Calculated properties

Q: What does r2SCAN+SOC give for a Ga dopant on a Si site (Ga_Si) in orthorhombic PtSi₂ (space group #58) (1 in every 16 substituted) (remark: doubtful: it includes the strain energy of another functional's geometry)?
A: The substitution energy is 0.17 eV.

Q: What does DFT (LDA) give for a neutral Hg vacancy (V_Hg) in tetragonal ordered HgS₀.₂₅Se₀.₂₅Te₀.₅ (space group #121) (32-atom simulation cell)?
A: The calculated gap between filled and empty levels is 0.000 eV.